r²SCAN gives tetragonal Zr₄Zn₃In [P4/mmm] an atomic volume of 19.3 Å3/atom.